Simulation summary

compound  space group  theory  hole polaron mass [m_e]
CaEr2S4  Pnma  r2SCAN meta-GGA  1.3